We ran DFT-PBEsol on Cs2 Li5 P2 (P3̄m1, #164) and found that its heat of formation is -0.47 eV/atom. When Be1 Ge1 Th1 (P6₃/mmc, #194) is calculated with DFT (r2SCAN), the minimum over directions of the r2SCAN phonon-limited resistivity ρ at room temperature is 12.52 μΩ-cm, the r2SCAN electrical resistivity anisotropy ratio (max/min) is 1.31, the Ziman resistivity ρ_e-ph at T = 77 K (r²SCAN) is 1.80 μΩ-cm, the temperature coefficient of the phonon-limited resistivity at room temperature in r2SCAN is 0.39 % per K, the Drude transport lifetime τ_tr at room temperature is 36.4 fs and the intraband plasma energy at the r2SCAN level is 3.15 eV. We ran r²SCAN+rVV10 on B1 Br1 H4 Tl2 (R3m, #160) and found that its cell volume per atom is 18.5 Å3/atom. We ran DFT (r2SCAN) on Rh2O3(II)-type Ga₂O₃ and found that its volumetric mass density is 6.63 g/cm³, its formation energy with respect to competing phases is 77 meV per atom and its crystal binding energy relative to isolated atoms is 4.85 eV/atom. Experimentally, Ga2O3 (C2/m) has a cohesive energy of 4.94 eV per atom (heats of formation). Experimentally, Ga2O3 (α (corundum), R-3c) has a density of 6.4762 g/cm³ (297 K, X-ray density). When Ca1 Ga1 N3 Si1 (Cc, #9) is calculated with hybrid DFT (HSE06), the net spin moment is 0.00 μB/atom. When CrSeI (P42/mmc) is calculated with DFT (r2SCAN), the maximum atomic magnetic moment μ_max is 2.99 μB, the magnetisation μ_0M is 0.44 T and the energy by which FM order is favored over the best competing order is 9 meV per magnetic atom. We ran phonons alone in PBEsol, at 300 K on Al (P-3m1) and found that its electron λ_mfp(300 K) is 18.9 nm. When AlB2-type ThAl₂ is calculated with DFT (r2SCAN), the net spin moment is 0.00 μB/atom. We ran r²SCAN+rVV10 on In1 S2 Tl1 (Fd3̄m, #227) (remark: without LO-TO splitting) and found that its highest Γ-point phonon frequency is 278 cm-1. When Al3 Ga1 Pt2 (Immm, #71) is calculated with r²SCAN+rVV10, the net spin moment is 0.00 μB/atom. We ran DFT (r2SCAN) on N1 Ta1 (I4₁md, #109) and found that its volumetric mass density is 15.02 g/cm³, its formation energy with respect to competing phases is 60 meV per atom and its crystal binding energy relative to isolated atoms is 7.67 eV/atom. Measurements on N1 Ta1 (hexagonal) find a density of 14.34 g/cm³ (X-ray). Measurements on N1 Ta1 (hexagonal, P-62m) find a cohesive energy of 7.8 eV per atom (atomization enthalpy at 298 K, thermochemical cycle). When SmCd2 (P6/mmm) is calculated with PBEsol, harmonic, the minimum PBEsol ω_opt at Γ (< 0 if imaginary) is 71 cm-1, the highest Γ-point phonon frequency without LO-TO splitting (PBEsol) is 149 cm-1, the lowest phonon frequency at cell-doubling q-points (PBEsol, negative if imaginary) is 40 cm-1, the largest imaginary phonon frequency from PBEsol (shown as negative, 0 if none) is 0 cm-1, the ω_max (PBEsol phonons) is 159 cm-1 and the PBEsol mean phonon frequency ⟨ω⟩ is 94 cm-1. We ran DFT (r2SCAN) on Ag2 Ba1 Cu1 Te3 (P4/nmm, #129) and found that its heat of formation is -0.60 eV/atom. We ran PBEsol, for the best-conducting or the mean polarisation on Ba1 C4 Cd1 (Fmmm, #69) (wavelength: 450, thickness: 10) (remark: above a zero of ε1 at 3.54 eV that is too damped to count) and found that its lowest plasmon excitation energy (polarization-averaged or polarized along the best-conducting direction) is 6.22 eV. We ran Boltzmann equation in PET-MAD (on a structure that the potential relaxed and DFT didn't) on Ag1 Na1 P1 Rb1 (P2₁/m, #11) (temperature: 300) and found that its average lattice thermal conductivity at room temperature from the Boltzmann transport equation with a machine-learned potential is 1.00 W/m·K, its MLIP-BTE lattice thermal conductivity κ_L in the best-conducting direction at room temperature is 1.40 W/m·K, its lattice contribution to the thermal conductivity at room temperature, minimized over direction (Boltzmann equation, ML interatomic potential) is 0.70 W/m·K, its max-to-min anisotropy ratio of the phonon thermal conductivity at room temperature from BTE calculations with a machine-learned force field is 2.04, its orientation-averaged phonon thermal conductivity at room temperature excluding phonon-isotope scattering (BTE with MLIP force constants) is 1.00 W/m·K and its average fractional linewidth Γ/ω at room temperature from the phonon BTE with an ML potential is 4.9 %. We ran DFT (r2SCAN) on Al7 Au8 In1 Na2 (C2, #5) and found that its lowest optic-mode frequency ω_opt,min is 17 cm-1, its maximum zone-center phonon frequency without the nonanalytic correction is 389 cm-1 and its in-phase vibration frequency of Na and its periodic replicas is 79 cm-1.